Simulation summary

When *CH₃C(CH₂)OH → *CH₃C(CH)OH + *H over Ru(101̄1) is calculated with r2SCAN+rVV10//rev-vdW-DF2 (remark: the same calculation in rev-vdW-DF2 missed its lab check), the intrinsic activation energy of the surface step, from the adsorbed reactant is 0.34 eV and the saddle-point energy with respect to the gaseous reactant is -1.71 eV. When Si(CH₃)₂(a) → SiCH₃(a) + CH₃(a) on the molybdenum (110) surface is calculated with optB88-vdW//rev-vdW-DF2 (remark: the same calculation in rev-vdW-DF2 missed its lab check), the intrinsic activation energy of the surface step, from the adsorbed reactant is 0.25 eV.